crystal	system	functional	remark	molecular E<sub>ads</sub>, negative for exothermic adsorption [eV]
pristine Mo(110)	tetrakis(dimethylamido)hafnium adsorbed on a full inhibitor layer of 3-hexyne (bound by hexyne → C6H9* + ½ H2; 3.3 per nm²), less one molecule per cell,, supercell area of 1.54 nm²	optB88-vdW//r2SCAN+rVV10	not checked against measurements	-1.04
pristine NiSi(010) in the Pnma setting, where b is the smallest lattice parameter	HfCl4 adsorbed on a full inhibitor layer of aniline (bound by aniline → C6H6N* + H*; 2.7 per nm²), supercell area of 1.13 nm²	optB88-vdW//r2SCAN+rVV10	not checked against measurements; the slab has a lower form	-1.19
pristine Ru(0001)	tricarbonyl(trimethylenemethane)ruthenium adsorbed on a full inhibitor layer of N,N-dimethylaniline (bound by PhNMe2 → C8H10N* + ½ H2; 1.9 per nm²), less one molecule per cell,, supercell area of 1.57 nm²	r2SCAN+rVV10	not checked against measurements	-1.03
bare W(110)	H2O adsorbed on a full inhibitor layer of (dimethylamino)trimethylsilane (bound by SiMe3(NMe2) → SiC5H14N* + ½ H2; 2.0 per nm²), 1.48 nm² cell	rev-vdW-DF2//r2SCAN+rVV10	r2SCAN+rVV10 missed its lab check on layers' densities and losses	-0.21
amorphous Al2O3 with 7.2 OH per nm²	Mo(CO)6 adsorbed on a full inhibitor layer of butylphosphonic acid (bound by BuPO3H2 + OH* → PC4H10O3* + H2O; 5.4 per nm²), less one molecule per cell,, 1.11 nm² cell	HSE06-D3(BJ)//r2SCAN+rVV10	not checked against measurements; one patch of a glass that a learned potential made; the reference layer relaxed to a lower form; the slab has a lower form	-0.62
a-SiO<sub>2</sub> with an OH site density of 4.1 sites/nm²	tetrakis(dimethylamido)hafnium adsorbed on a full inhibitor layer of trimethoxy(phenyl)silane (bound by SiPh(OMe)3 + H* → SiC8H11O2* + CH4O; 2.1 per nm²), supercell area of 1.45 nm²	rev-vdW-DF2//r2SCAN+rVV10	not checked against measurements; one patch of a glass that a learned potential made; the slab has a lower form	-0.78
a-Si<sub>3</sub>N<sub>4</sub> with 4.3 NH<sub>2</sub>/nm² and 4.3 NH/nm²	dicarbonyl(methylcyclopentadienyl)(nitrosyl)molybdenum adsorbed on a full inhibitor layer of acetylacetone (enol) (bound by Hacac + NH2* → C5H7O2* + NH3; 3.4 per nm²), less one molecule per cell,, supercell area of 1.16 nm²	r2SCAN+rVV10	not checked against measurements; one patch of a glass that a learned potential made; the slab has a lower form	-0.82
pristine Cu(111)	tricarbonyl(trimethylenemethane)ruthenium adsorbed on a full inhibitor layer of methanethiol (bound by MeSH → CH3S* + ½ H2; 6.1 per nm²), less one molecule per cell,, supercell area of 1.48 nm²	optB88-vdW//r2SCAN+rVV10	not checked against measurements	-0.93
bare (100) face of TiN	trimethylaluminium adsorbed, supercell area of 1.16 nm²	RPBE//r2SCAN+rVV10	not checked against measurements	-0.50
clean (001) surface of C54-TiSi<sub>2</sub>	HfCl4 adsorbed on a full inhibitor layer of pyridine (bound by pyridine → C5H4N* + H*; 3.8 per nm²), less one molecule per cell,, supercell area of 1.57 nm²	r2SCAN+rVV10	not checked against measurements; the slab has a lower form	-1.07
a-WO<sub>3</sub> surface (4.1 OH nm⁻²) representing the native oxide of tungsten	H2O adsorbed on a full inhibitor layer of (dimethylamino)trimethylsilane (bound by SiMe3(NMe2) + H* → SiC3H9* + C2H7N; 2.7 per nm²), supercell area of 1.46 nm²	optB88-vdW//r2SCAN+rVV10	r2SCAN+rVV10 missed its lab check on layers' densities and losses; one patch of a glass that a learned potential made	-0.42
amorphous TiO2 with 4.1 OH per nm²	TiCl4 adsorbed on a full inhibitor layer of butanethiol (bound by BuSH + OH* → C4H9S* + H2O; 2.7 per nm²), less one molecule per cell,, 1.46 nm² cell	r2SCAN+rVV10	not checked against measurements; one patch of a glass that a learned potential made	-1.53
a-HfO<sub>2</sub> with an OH site density of 6.7 sites/nm²	(cyclopentadienyl)tris(dimethylamido)hafnium adsorbed on a full inhibitor layer of butylphosphonic acid (bound by BuPO3H2 + OH* → PC4H10O3* + H2O; 3.3 per nm²), less one molecule per cell,, supercell area of 1.19 nm²	HSE06-D3(BJ)//r2SCAN+rVV10	not checked against measurements; one patch of a glass that a learned potential made	-1.31
wz-CoO(0001) with 5.7 bridging OH nm⁻², as a model of the native oxide on cobalt	tetrakis(dimethylamido)hafnium adsorbed on a full inhibitor layer of acetic acid (bound by AcOH + OH* → C2H3O2* + H2O; 5.7 per nm²), less one molecule per cell,, supercell area of 1.40 nm²	HSE06-D3(BJ)//r2SCAN+rVV10	not checked against measurements	-0.84
a-Ta<sub>2</sub>O<sub>5</sub> with an OH site density of 4.7 sites/nm²	MoCl5 adsorbed on a full inhibitor layer of (dimethylamino)trimethylsilane (bound by SiMe3(NMe2) + H* → SiC3H9* + C2H7N; 3.9 per nm²), supercell area of 1.27 nm²	optB88-vdW//r2SCAN+rVV10	not checked against measurements; one patch of a glass that a learned potential made; the slab has a lower form	-0.71
bare (100)-oriented Si surface reconstructed into a p(2×2) pattern of tilted dimers	B2H6 adsorbed, supercell area of 1.18 nm²	optB88-vdW//r2SCAN+rVV10	not checked against measurements	-0.44